First-principles data

According to HSE06 hybrid DFT, In on Si's site in diamond cubic Si [Fd-3m] (charge 0, spin 1/2, about Cs symmetry, nucleus: Si with 4 Si at 2.35 to 2.36 Å, 6.14 Å from the atom with the most spin, mean of 2 alike) (remark: the cell is far too small for this state; the isotropic part lacks core polarization) has an isotropic hyperfine interaction with the ²⁹Si nucleus of -2.12 MHz and an A_dip(²⁹Si) (A∥ = A_iso + 2A_dip) of -3.46 MHz.